Computed values

formula	space group	method	result
SrSAt	C2/m	HSE06	calculated band gap 3.42 eV
C14H15NO2	Aea2	r2SCAN+rVV10	formation energy from the elements -0.13 eV/atom
AgNbTe2	Cm	r2SCAN+rVV10	4d orbital population per Ag atom (occupied states) 9.9; centre of gravity of the occupied Ag 4d states with respect to the Fermi energy -4.81 eV; 4d orbital population per Nb atom (occupied states) 4.4; centre of gravity of the occupied Nb 4d states with respect to the Fermi energy -2.33 eV; 5s orbital population per Te atom (occupied states) 1.7; centre of gravity of the occupied Te 5s states with respect to the Fermi energy -11.87 eV
BaNiN	Pnma	r²SCAN	Ba 5d projected DOS at the Fermi level (states/eV per Ba atom) 0.044; Ni 3d projected DOS at the Fermi level (states/eV per Ni atom) 0.19; N 2p projected DOS at the Fermi level (states/eV per N atom) 0.11